ordered Ba$_{0.5}$Sr$_{0.5}$S$_{0.25}$Se$_{0.75}$ (Pmmm, No. 47) by HSEsol (remark: doubtful: it includes the strain energy of another functional's geometry) => energy of mixing from Ba4SSe3 and Sr4SSe3 in the Pmmm structure 25.57 meV/atom